Calculated properties

Ru (Fm-3m), H interstitial at the (111) coherent twin boundary
functional: PBEsol on r2SCAN geometries
remark: not checked against measurements
segregation energy for the most stable site in the planar fault, with negative values meaning binding: 0.166 eV
segregation energy at the lowest-energy site near the fault (negative = bound): 0.015 eV

β-Si3N4(0001) surface with OH and NH densities of 6.0 and 6.0 nm⁻², respectively, reaction O-H* + HfCp(NMe2)3 → O-Hf(C5H5)(NMe2)2* + HNMe2 (HfCp(NMe2)3 = (cyclopentadienyl)tris(dimethylamido)hafnium), at a gas pressure of 10 Pa, in a 1.50 nm² simulation cell
functional: transition-state theory on ωB97M-V//r2SCAN+rVV10
remark: r2SCAN+rVV10 missed its lab check on sticking probabilities; an upper limit; no saddle was found; the slab has a lower form
log10 of the net rate per site in s⁻¹ at 150 °C, for this reaction in the absence of competing ones: 4.1
log10 of the net rate per site in s⁻¹ at 250 °C, for this reaction in the absence of competing ones: 4.1
log10 of the net rate per site in s⁻¹ at 350 °C, for this reaction in the absence of competing ones: 4.0
log10 of the net rate per site in s⁻¹ at 450 °C, for this reaction in the absence of competing ones: 4.0

OH-terminated β-Ga2O3(010) (5.8 terminal and 5.8 bridging groups per nm²) after exchange of 5.8 OH groups per nm² for chlorine, surface area of 1.37 nm² per cell
functional: r2SCAN+rVV10
remark: from a provisional projection
initial mean ICOHP of intact Ga–O backbonds, surface Ga later bonded to 1 added Cl: -5.33 eV
avg. ICOHP (Ga–O back bonds, intact), after modification, surface Ga bound to 1 added Cl: -5.37 eV

reduced-density amorphous InGaZnO4 (ρ = 5.53 g cm⁻³), O atom (bonded to 3 In; 3.32 Å from the defect) at an O vacancy (charge 0; the missing O was bonded to 4 In; nearest metals In at 2.0 Å, In at 2.1 Å, In at 2.5 Å, In at 2.5 Å and Ga at 3.5 Å)
functional: DFT (r2SCAN)
remark: not checked against measurements; a learned potential made the glass; with the core hole its sign may differ
initial-state chemical shift of the O 1s binding energy from its mean in the defect-free film: -0.27 eV
O 1s binding energy shift in the initial-state approximation, relative to the same atom without the defect: 0.02 eV

the gas-phase dissociative ionization e⁻ + ZrEt4 → ZrEt3 + C2H5⁺ + 2 e⁻
functional: PBE0-D3(BJ)//ωB97X-D3(BJ)
remark: not checked against measurements
thermochemical reaction threshold ΔE(0 K): 11.00 eV

amorphous Al2O3 surface bearing 7.2 OH groups per nm², full inhibitor layer of butyltrihydroxysilane (bound by Si(nBu)(OH)3 + OH* → SiC4H11O3* + H2O), in-plane cell area 1.11 nm², areal density of 3.6 molecules/nm²
functional: r2SCAN+rVV10
remark: one patch of a glass that a learned potential made; sensitive to the site; the slab has a lower form
widest opening diameter with the most weakly bound molecule removed: 2.9 angstrom
covered area fraction (van der Waals spheres): 0.94
maximum gap diameter, d_max: 1.1 angstrom
average height of each molecule's highest atom above the surface: 5.7 angstrom

the reaction SiClF3* → SiClF2* + F* on IrSi(011)
functional: non-spin-polarized r2SCAN+rVV10//rev-vdW-DF2 in VASP
remark: the same calculation in rev-vdW-DF2 missed its lab check; these minima needn't be the lowest
forward energy barrier measured from the nearest reactant-side minimum along the reaction path: 0.583 eV
reverse barrier from the local minimum just after the transition state: 2.141 eV

Ge, K interstitial (K_i), using elemental reference phases for the atomic chemical potentials
functional: r2SCAN with HSE06 band edges
remark: an unsure finite-size correction; a lower state may be missing; not checked against measurements
defect formation energy at mid-gap: 3.05 eV
defect charge state q (E_F at midgap): 1 e

CF3* → CF2* + F* on Ir(211)
functional: harmonic transition-state theory on rev-vdW-DF2
remark: this method missed its lab check on barriers
log10(k_f/s⁻¹) at 200 °C: 12.1
log10(k_f/s⁻¹) at 300 °C: 12.2
log10(k_f/s⁻¹) at 400 °C: 12.3
log10 k_b (s⁻¹ per site, unit coverages) at 300 °C: 5.3

H-doped ZnO (P63mc, 2.08% of O sites substituted, 8.8×10²⁰ cm⁻³), ordered doping, neutral 3m-symmetry centers, lattice parameters constrained to undoped r2SCAN values, excluding spin-orbit coupling
functional: DFT (r2SCAN)
remark: not checked against measurements; another form is close in energy, and other methods may prefer it
doped-to-undoped band velocity ratio at the Fermi surface, corrected for supercell band folding: 0.91
unfolded spectral weight at the Fermi wave vector k_F: 91 %
H-projected weight of the band at E_F: 0.6 %
contribution of the replaced host atom to the band at the Fermi surface before doping: 1.2 %

the gas-phase dissociative ionization e⁻ + Hf(MeCp)Me(OMe) → Hf(MeCp)Me⁺ + OCH3 + 2 e⁻
functional: r2SCAN-D4//ωB97X-D3(BJ)
remark: not checked against measurements
thermochemical reaction threshold ΔE(0 K): 11.00 eV

SiOCH model surface of methylated a-SiO2 (2.8 Si-CH3/nm², 1.4 OH/nm²), H2 adsorbed on a full inhibitor layer of butylphosphonic acid (bound by BuPO3H2 + OH* → PC4H10O3* + H2O; 0.7 per nm²), at a gas pressure of 10 Pa, in a 1.45 nm² simulation cell
functional: transition-state theory on HSE06-D3(BJ)//r2SCAN+rVV10
remark: r2SCAN+rVV10 missed its lab check on layers' densities and losses; one patch of a glass that a learned potential made; the slab may have a lower form
log10(equilibrium coverage) of the molecularly adsorbed species at 250 °C, as a fraction of sites and with reactions neglected: -7.9

Al-doped m-Hf0.5Zr0.5O2 (P21/c), 6.25 cat% Al, with 1.56% compensating O vacancies, epitaxially strained to the (111) plane of the polar phase at +1% biaxial strain, in its own lowest-energy orientation, single Hf15Zr15Al2O63 SQS
functional: r2SCAN+rVV10
remark: the monoclinic phase is strongly distorted
average Bader charge of Al: 2.59 e
average Bader charge of Hf: 2.73 e
average Bader charge of Zr: 2.69 e
average Bader charge of O: -1.37 e

Ag3 cluster adsorbed on clean GaAs(110), without surface reaction
functional: DFT-PBEsol
remark: the same calculation in r2SCAN+rVV10 missed its lab check
energy of the heaped or upright form less the flat-lying form: 1.27 eV

SOCl + Cl channel of gas-phase SOCl2 dissociation
functional: B2GP-PLYP-D3(BJ)//ωB97X-D3(BJ)
remark: not checked against measurements
BDE at 0 K: 2.09 eV

gas-phase reaction TaF4(NiPr2) → TaF4(NHiPr) + propene
functional: ωB97M-V//PBE0-D3(BJ)
remark: not checked against measurements
reaction enthalpy at 298 K: 66.7 kJ mol⁻¹
Δ_rG (298 K, 1 bar): 11 kJ mol⁻¹
Δ_rG (500 K, 1 bar): -29 kJ mol⁻¹
Δ_rG (700 K, 1 bar): -68 kJ mol⁻¹